{"compound": "amorphous SiO2 with a surface OH density of 4.1 nm⁻²", "system": "O atom (in O2S; bonded to S, and to Si of the surface; accepting an H bond from O) of reacted SO2 (inserted into a surface Si-O bond), adsorption density 0.69 nm⁻²", "method": "r²SCAN on r²SCAN+rVV10 geometries", "remark": "one small patch, and a learned potential made the glass; the surface is metastable, as it has a lower form; other products may be lower", "ground-state q_Bader(O) [e]": -1.42, "Bader charge of O with the core hole (hole charge included) [e]": -0.82, "screening electrons gained by the adsorbate with the core hole (Bader count, which overstates charge transfer)": 0.27}